Simulation summary

With DFT-HSE06, we obtain for an N dangling bond (two Si back-bonds) carrying added H in the interface region of Si₃N₄ on polar GaN (Si₃N₄/GaN interface #2 (N-polar, (0001̄)), 3.4 Å on the amorphous Si₃N₄ side) (remark: one site in one model; the defect moves or rebonds away from this site; its rebonding leaves an atom further out short of a bond; a lower structure may be missing; a form with H as a separate proton is probably lower; not checked against measurements) an EB for H relative to H_i 1.8 Å into a-Si₃N₄ (EF at GaN VBM, EB > 0 bound) of -2.56 eV.